cubic iridium germanide (IrGe2) (Fm-3m), (110) facet, 8.4 Å film / GGA-PBEsol / work function: 4.8 eV
orthorhombic intermetallic W6Mo (Fmmm), Ta substitutional on Mo (Ta(Mo)), 25% Ta / r²SCAN / lattice constant a: 3.171 Å / lattice constant b: 4.482 Å / lattice constant c: 31.40 Å / mean distance from the doped site to its 8 nearest neighbours: 2.757 Å / change in volume per atom: 0.380 %
intermetallic Rh3Sn4, film with its surfaces parallel to the (100) planes, about 12 Å thick, with Co for the outermost Rh / WC / density of states within about 0.2 eV of the Fermi level: 0.737 states/eV per atom / spin polarisation near the Fermi level: -25.41 % / largest spin moment on one atom: 0.959 μB
tetragonal intermetallic Ti4FePd3(110) surface (P4/mmm), 4.0 Å film / PET-OMat-S (machine-learned potential) / surface energy: 1.7 J/m²